DFT results

rev-vdW-DF2 predicts that a 2D sheet of monoclinic SiP [C2/m] (2-layer) has an E_vac − E_CBM of 4.30 eV. HSE06 hybrid DFT gives a 2D sheet of rhombohedral GeBi2Te4 [R3m] (1L) (remark: doubtful) an E_vac − E_CBM of 5.03 eV. r²SCAN+D4 predicts that the (100) surface of KAgTe [P4/nmm] (14.2 Å film) has an E_vac − E_CBM of 2.32 eV. DFT (PBEsol) gives a sheet of GeCrTe3 an E_vac − E_CBM of 4.68 eV. DFT (PBE) predicts that monoclinic ordered Cd0.6Zn0.4S0.4Se0.6(010) surface [Cm] (6.2 Å thin film) has an E_vac − E_CBM of 4.09 eV. DFT (PBEsol) predicts that the (010) surface of In4AlP3As2 [Cm] (4.2 Å film) has an E_vac − E_CBM of 3.71 eV. vdW-DF-C09 predicts that the (110) surface of MgZnO2 [P4/mmm] (4.3 Å film) has an E_vac − E_CBM of 3.19 eV. PBEsol+D3 gives a sheet of InGaSe2 [P3m1] (4 layers) an E_vac − E_CBM of 4.85 eV. HSE06 hybrid DFT predicts that a sheet of GaS has an E_vac − E_CBM of 3.37 eV. PBE+D3 predicts that monoclinic ordered Ge0.5Sn0.5O2(001) surface [P2_1/c] (5.1 Å thin film) has an E_vac − E_CBM of 6.25 eV. HSE06@PBE predicts that orthorhombic HfO2(100) surface [Pca2_1] (7.8 Å thin film) has an E_vac − E_CBM of 2.52 eV. Experiment gives HfO2 (phase not stated) an electron affinity of 2.7 eV. DFT (PBE) gives trigonal ordered In0.5Al0.5As0.5Sb0.5(11-20) surface [P3m1] (13.0 Å thin film) an E_vac − E_CBM of 4.19 eV.